First-principles data

the RPA on a reaction (on r²SCAN's orbitals) run on Na2MgSc2Te5 (space group #156), reaction: release_Te finished: energy needed to release solid Te (RPA) = 1.97 eV per Te atom